Formula; System; Functional; Remark; E_seg at the most favorable segregation site, relative to a substitutional site in bulk Al (negative if bound) [eV]
Mg at the Σ3 (111)[1-10] symmetric tilt grain boundary in fcc Al; one solute atom per 0.83 nm²; r2SCAN; this method missed its lab check; -0.03